First-principles data

r²SCAN predicts that skutterudite Ir2Sn3Se3 in R-3, #148 has a vib. free energy (50 K) of 28 meV/atom, a vib. free energy (100 K) of 24 meV/atom, a vib. free energy (200 K) of 5 meV/atom, a vib. free energy (298 K) of -26 meV/atom, a vib. free energy (600 K) of -165 meV/atom and a vib. free energy (1000 K) of -407 meV/atom.

r²SCAN predicts that YPb2SbO6 in C2/c, #15 (300 K) has a single-grain lattice thermal conductivity κ_l (a axis, 100 nm grain) of 1.2 W/(m K), a lattice contribution to the thermal conductivity along b within one grain of size 100 nm of 1.1 W/(m K) and a lattice thermal conductivity κ_L of an individual 100 nm crystallite along the c axis of 1.3 W/(m K).

r2SCAN+U and HSE06 predicts that V2ZrO6 in Cm, #8 (remark: signs depend on the cell's orientation) has a piezoelectric coefficient d11 of -3.3 pC/N, a piezoelectric coefficient d12 of 2.1 pC/N, a piezoelectric coefficient d13 of 3.7 pC/N, a piezoelectric coefficient d15 of 11.3 pC/N, a piezoelectric coefficient d24 of 11.9 pC/N and a piezoelectric coefficient d26 of 8.4 pC/N.

r²SCAN predicts that Ni4HfAs2 in P42/mnm, #136 has a density of states at the Fermi energy including spin-orbit interaction of 0.84 per eV per atom.

r2SCAN+rVV10 predicts that SrAg2GeSe4 in I222 has a ΔE_hull of 0.0 meV/atom, an atomization energy per atom of 3.68 eV/atom and a mass per unit volume of 5.72 g/cm^3.

PBEsol+SOC predicts that TiTaC2 in R-3m has an a-axis resistivity at 300 K of 14 micro-ohm cm and a c-axis resistivity at 300 K of 14 micro-ohm cm.

PBEsol+SOC gives Cr3Si-type HgZr3 a λ_e-ph of 0.29, a relative contribution of the three lowest phonon branches to λ of 12 %, a superconducting critical temperature T_c of 0.00 K, an anisotropic superconducting transition temperature of 0.00 K, a γ (with electron-phonon mass enhancement) of 8.2 mJ/(K² mol of formula units) and a total density of states at E_F (spin up + spin down) of 0.67 per eV per atom.

r²SCAN gives AlScCa2Se5 in Cmc21, #36 a maximum thickness-shear-mode (TSM) coupling coefficient k² of 4.2 %, a maximum effective transverse piezoelectric coefficient e_31,f of 0.43 C/m2 and a max. energy harvesting FoM of 1.0 GPa.

r2SCAN+rVV10 predicts that MnBiSe3 in P21/m, #11 has a maximum phonon frequency of 248 cm^-1, an average phonon frequency of 119 cm^-1, an equivalent Debye temperature for the first phonon frequency moment of 228 K, a widest phononic band gap of 32 cm^-1, a phonon zero-point energy E_ZP of 22.1 meV/atom and a specific heat at constant volume at 298 K of 0.241 J/(g K).

r²SCAN gives Cu2C5NH4SBr in Pc, #7 an average longitudinal optical (LO) phonon energy of 18 meV.

r2SCAN+rVV10 and r2SCAN gives bismuth selenide bromide in Pnma, #62 a Fröhlich coupling constant α for electrons of 1.58, a polaron binding energy for electrons of 25 meV, an electron polaron effective mass of 0.45 m0, a Fröhlich polaron coupling constant for holes of 2.35, a binding energy of the hole polaron of 38 meV and a polaron-renormalised hole mass of 1.2 m0.

r²SCAN predicts that orthorhombic magnesium tin nitride has a vib. free energy (50 K) of 73 meV/atom, a vib. free energy (100 K) of 72 meV/atom, a vib. free energy (200 K) of 64 meV/atom, a vib. free energy (298 K) of 50 meV/atom, a vib. free energy (600 K) of -29 meV/atom and a vib. free energy (1000 K) of -187 meV/atom.

r²SCAN predicts that Zn2SrF6 in P-31m, #162 has a mean on-site force constant Φ_ii of Sr of 119 N/m, a mean on-site force constant Φ_ii of Zn of 187 N/m and a mean on-site force constant Φ_ii of F of 97 N/m.

HSE gives NbAlSr4O8 in P21/c, #14 an ion-clamped dielectric constant of 3.48, an index of refraction (n) of 1.86, a birefringence Δn of 0.022, a below-bandgap Fresnel reflectance of 0.091 and an electronic polarisability of 22.0 Å³ per formula unit.

HSE06+SOC gives n-type carriers in ZnAgPS4 in Pna21, #33 a thermopower at 600 K for a doping level of 1e+18 cm⁻³ of -678 μV/K, a thermopower at 600 K for a doping level of 1e+19 cm⁻³ of -480 μV/K, a thermopower at 600 K for a doping level of 1e+20 cm⁻³ of -286 μV/K and a thermopower at 600 K for a doping level of 1e+21 cm⁻³ of -113 μV/K.

r²SCAN gives IrMnTiGe in F-43m, #216 a 1D u_rms(Ti) at 0 K of 0.038 Å, a 1D u_rms(Mn) at 0 K of 0.037 Å, a 1D u_rms(Ir) at 0 K of 0.027 Å and a 1D u_rms(Ge) at 0 K of 0.036 Å.

r2SCAN+U+rVV10 predicts that MoCoTeO6 in P21212, #18 has a vib. free energy (50 K) of 67 meV/atom, a vib. free energy (100 K) of 65 meV/atom, a vib. free energy (200 K) of 54 meV/atom, a vib. free energy (298 K) of 36 meV/atom, a vib. free energy (600 K) of -56 meV/atom and a vib. free energy (1000 K) of -232 meV/atom.

r2SCAN+rVV10 gives o'-P2O5 in Pnma (at 600 K) a median group velocity of heat-carrying phonons along the direction of lowest thermal conductivity of 2.5 km/s and a median lifetime of heat-carrying phonons along the direction of lowest thermal conductivity of 4.6 ps.

r²SCAN gives GaSrAsO in P63mc, #186 an elastic stiffness constant C11 of 133 GPa, an elastic stiffness constant C12 of 48.1 GPa, an elastic stiffness constant C13 of 35.0 GPa, an elastic stiffness constant C33 of 96.2 GPa and an elastic stiffness constant C44 of 35.0 GPa.

HSE06+SOC predicts that n-type carriers in Al2CuAgS4 in I-42m, #121 has a thermopower at 900 K for a doping level of 1e+18 cm⁻³ of -463 μV/K, a thermopower at 900 K for a doping level of 1e+19 cm⁻³ of -269 μV/K and a thermopower at 900 K for a doping level of 1e+20 cm⁻³ of -108 μV/K.

r2SCAN+rVV10 predicts that MnMg3Te4 in P-4m2, #115 has a ΔE_f of -0.9 eV/atom.

r2SCAN+U gives MoLuO4 in C2/c, #15 (300 K) a Λ_median of heat-carrying phonons of 36 nm, a median velocity of the phonons responsible for heat conduction of 2.9 km/s and a median relaxation time of heat-carrying phonons of 10 ps.

r2SCAN+U gives Mn4Ta2O9 in P-3c1 (at 600 K) a phonon frequency below which 50% of the heat is carried of 57 cm^-1 and a phonon frequency below which 90% of the heat is carried of 178 cm^-1.

r²SCAN predicts that Ga4CaO7 in C2/c, #15 has an rms displacement u_rms of O along [100] at T = 298 K of 0.107 Å, an rms displacement of O along the b axis at 298 K of 0.096 Å and an O c-axis RMS displacement at 298 K of 0.093 Å.